Simulation summary

| Crystal | Case | Method | Remark | Incremental reaction energy per added molecule (1.99 → 2.39 nm⁻², negative if exothermic) [eV] | Incremental reaction energy per added molecule (2.39 → 2.98 nm⁻², negative if exothermic) [eV] |
|---|---|---|---|---|---|
| bare wurtzite ZnO(10-10) | ordered monolayer of the carboxylic acid C7H5F9O2 (R-COOH → RCOO* + H*, R = 1H,1H,2H,2H-perfluorohexyl, H* on a surface anion) | BEEF-vdW on rev-vdW-DF2 geometries | not checked against measurements; a small difference, which magnifies errors | -2.2 | -3.1 |